ωB97X-D3(BJ) predicts that gaseous MnCp(CO)2(N2)⁺ (doublet, cation of: dicarbonyl(cyclopentadienyl)(dinitrogen)manganese) has a shortest Mn-C distance (center to ligand) of 1.900 Å, a longest Mn-C distance (center to ligand) of 2.161 Å, a Mn-N distance (center to ligand) of 2.012 Å, a C-Mn-C angle of 87 degrees, a C-Mn-Cp angle of 122 degrees and a smallest C-Mn-N angle of 95 degrees.